Computed values

According to r²SCAN+D3(BJ), ZnAl2Se3S in Cm has an electron band mass of 0.23 m₀.